DFT (PBE) predicts that In3Ga in Cmmm (at 3 GPa) has a density of states within about 0.2 eV of the Fermi energy of 0.440 states/eV per atom.

rev-vdW-DF2 gives Hf₂ReS₅Se₃W in Pm a density of states within about 0.4 eV of the Fermi energy of 0.411 states/eV per atom.

PET-MAD-S 1.6 (machine-learned potential) gives AsAuCl₆Cs₂ in P4/mmm (remark: without LO-TO splitting) an ω_max(Γ) of 247 cm^-1.

DFT (PBE) predicts that Mg2CdZnS4 in I-42m (remark: without LO-TO splitting) has an ω_max(Γ) of 333 cm^-1.